Computed values

| crystal | space group | system | method | remark | surface energy [J/m²] |
|---|---|---|---|---|---|
| Cu13Si2(113) surface | P-1 | - | r2SCAN+rVV10 | - | 1.6 |
| MgSi23(310) surface | Pm-3n | - | r2SCAN | perhaps lowered by a distortion | 1.1 |
| La2Sn2O7 pyrochlore(111) surface | - | - | r2SCAN | may be polar | 1.5 |
| C15 CaPt2 | Fd-3m | (111) surface | r2SCAN | - | 1.4 |
| orthorhombic NiSe2(010) surface | - | spin-unpolarized | PBEsol | - | 0.3 |
| Ti2BN(111) surface | Cmcm | - | r2SCAN | - | 2.1 |
| Ge4Te3Se | R3m | (11-20) surface | r2SCAN | - | 0.3 |
| CaLu2Co9(01-15) surface | R-3m | - | r2SCAN | - | 1.9 |
| Sc5Se4(100) surface | I4/m | - | r2SCAN | - | 0.7 |
| V2WO8(001) surface | Cm | - | r2SCAN | may be polar | 0.3 |
| Sc7Rh2Se2 | Imm2 | (013) surface | r2SCAN | - | 1.1 |
| BaSr2Sn3O9 | C2 | (100) surface | r2SCAN+rVV10 | - | 1.6 |
| Li2Sr2Mg15(11-23) surface | R-3m | - | r2SCAN | - | 0.7 |
| Y4CuTe8(011) surface | Pc | - | r2SCAN+rVV10 | - | 0.6 |
| Nb4NiGe(101) surface | I422 | spin-unpolarized | r2SCAN | - | 2.5 |
| Na2CuFeO4(111) surface | P2/m | - | r2SCAN+U | - | 0.7 |